With optB88-vdW//rev-vdW-DF2, we obtain for the reaction 6 Al(C2H5)3(g) + 1/2 [ScCl3]2(g) → Al3Sc(s) + 3 Al(C2H5)2Cl(g) + 12 C2H4(g) + 6 H2(g) (remark: this method missed its lab check, putting depositions too far uphill) a free energy of reaction, ΔG_r, at 200 °C and a partial pressure of 1 bar for each gas of 0.29 eV.

Calculations on the reaction Ru(Me-amd)2(CO)2(g) + 1/2 SiH(CH3)3(g) → Ru(s) + 1/2 Si(CH3)3(N(C(CH3)(NCH3))(CH3))(g) + 2 CH3NHCHCH2(g) + 2 CO(g) + 1/2 N2(g) (Me-amd: N,N'-dimethylacetamidinate) with optB88-vdW//rev-vdW-DF2 (remark: this method missed its lab check, putting depositions too far uphill) yield a free energy of reaction, ΔG_r, at 200 °C and a partial pressure of 1 bar for each gas of -0.08 eV.